compound, case, method, remark, result
CH3N* → CH3* + N* on Al/Ru-terminated RuAl(110), -, r2SCAN+rVV10//rev-vdW-DF2, not checked against measurements; the slab's lower magnetic state isn't used, ΔE of reaction with adsorbates at infinite separation -0.08 eV
reaction H2O* + O* → 2 OH* on Ir(111) precovered with 9.7 O per nm², slab area 1.03 × 10⁻¹⁴ cm² per cell, optB88-vdW//rev-vdW-DF2, "not checked against measurements; the layer rearranges into a higher form than its reference, and a lower one may exist; the search may have missed a lower arrangement of the layer", ΔE of reaction with adsorbates at infinite separation 0.08 eV
Ge(110) surface with each topmost Ge atom bonded to one H atom, "etch step (*Ge)(*GeH)GeCl2 + HCl(g) → (*Ge)GeCl3 + *GeH2 (HCl breaking the Ge-Ge chain bond; once the site has reacted with 1 HCl), simulation box with 1.36 nm² in-plane area", RPBE//r2SCAN+rVV10, not checked against measurements; other bonds change too, energy of the product state with respect to the non-interacting reactants 0.07 eV
"CH3O* → HCHO* + H* step on the (001) face of Al/Cu-terminated η2-CuAl, indexed with b < c < a", -, r2SCAN+rVV10//rev-vdW-DF2, not checked against measurements, ΔE of reaction with adsorbates at infinite separation 0.46 eV
the reaction CH3I* → CH3* + I* on Si-terminated HfSi(210) (axes b < c < a), -, r2SCAN+rVV10//rev-vdW-DF2, not checked against measurements, ΔE of reaction with adsorbates at infinite separation -1.08 eV
reaction Ti(CH3CH(CH3)O)* → TiO* + CH3CHCH3* on N/Ti-terminated TiN(100), -, r2SCAN+rVV10//rev-vdW-DF2, this method puts whole depositions too far uphill, ΔE of reaction with adsorbates at infinite separation -0.68 eV
dissociative step O2* → 2 O* on the Rh(111) slab precovered to 1.9 MeCp nm⁻², slab area 1.57 × 10⁻¹⁴ cm² per cell, optB88-vdW//rev-vdW-DF2, not checked against measurements, ΔE of reaction with adsorbates at infinite separation -2.49 eV
the reaction SiH2I2* → SiHI2* + H* on Si-terminated NiSi2(111) precovered with 15.6 Ni per nm², 1.15 nm² cell, rev-vdW-DF2, not checked against measurements; an adsorbed state may be short-lived; it may split as it lands, ΔE of reaction with adsorbates at infinite separation 0.03 eV
otherwise bare GaAs(110), "reaction H* + H* → H2(g) (recombinative desorption) at two bonded surface atoms (In-H and As-H), slab model with a 1.35 nm² lateral cell", rev-vdW-DF2//r2SCAN+rVV10, not checked against measurements, "reaction energy to the separated products -0.16 eV; ΔE_rxn (adsorbed products, before desorption) -0.21 eV; product desorption energy 0.05 eV"
the reaction SiFI2* → SiFI* + I* on Ni/Si-terminated NiSi(010) (axes b < a < c), -, RPBE//rev-vdW-DF2, not checked against measurements, ΔE of reaction with adsorbates at infinite separation -0.89 eV
bare (-111) surface of monoclinic ZrO2, "etch step *ZrBr + HBr(g) → *ZrBr-Br + H (on 1 O), where Br is shared with Zr (HBr splitting its H-Br bond; once the site has reacted with 1 HBr), periodic surface cell, 1.33 nm² in area", r2SCAN+rVV10, not checked against measurements; other bonds change too; the product isn't quite the equation's, reaction energy ΔE_r from the isolated reactants to the product -1.13 eV
amorphous Si36F8O68 representing fluorosilicate glass (SiOF) with 7 at.% F, "reaction Si-O + H2S → Si-SH + H-O of one molecule with one Si-O bond, single reaction site picked for a low TS: breaking bond 1.63 Å, first shell of attacked Si 4 O, first shell of leaving O 2 Si, angle at leaving atom 132°", r2SCAN+rVV10, this method missed its lab check on reaction energies; the glass is a bond-switching model, "energy of reaction from the separated gas molecule and glass, negative when energetically favored 1.08 eV"